Computed values

transition-state theory with Eckart tunneling on ωB97M-V//ωB97X-D3(BJ) gives the addition channel of the gas-phase MoOF$_4$ + SiH$_2$Cl$_2$ reaction leading to Mo(SiH$_2$ClO)ClF$_4$ (remark: not checked against measurements; may be far slower at low pressure) a high-pressure-limit log₁₀(reaction efficiency per collision) at 100 °C of -22.4, a high-pressure-limit log₁₀(reaction efficiency per collision) at 200 °C of -18.8, a high-pressure-limit log₁₀(reaction efficiency per collision) at 300 °C of -16.5 and a high-pressure-limit log₁₀(reaction efficiency per collision) at 400 °C of -14.8.